{"formula": "underdense amorphous InGaZnO4 of density 5.24 g/cm³", "case": "O atom (bonded to 3 In and 1 Ga; 3.39 Å from the defect) at interstitial H (charge -1; as H on metal; nearest metals Ga at 1.6 Å, Ga at 1.8 Å, Ga at 2.6 Å, Zn at 2.7 Å and Zn at 3.4 Å)", "xc": "HSE06 on r2SCAN geometries", "remark": "such values missed their lab check; a learned potential made the glass; usually not the lowest form at this charge", "¹⁷O quadrupole coupling C_Q (eQV_zz/h) [MHz]": 2.18}
{"formula": "rearranged form of amorphous SiO2 with F", "case": "one impact of a neutral 25 eV Cl atom, normal incidence, impact parameters 0.56 Å to F (1.4 Å deep) and 0.92 Å to Si (2.3 Å deep), slab at 0 K, depth measured from the topmost host atom, positive inward", "xc": "r2SCAN molecular dynamics", "remark": "one trajectory, not a mean; a learned potential made the glass", "Ek(projectile) at t = 0.8 fs [eV]": 25.05, "Ek(projectile) at t = 6.2 fs [eV]": 25.03, "Ek(projectile) at t = 11.6 fs [eV]": 24.17, "Ek(projectile) at t = 17.3 fs [eV]": 17.36, "Ek(projectile) at t = 20.3 fs [eV]": 11.83, "Ek(projectile) at t = 26 fs [eV]": 6.15}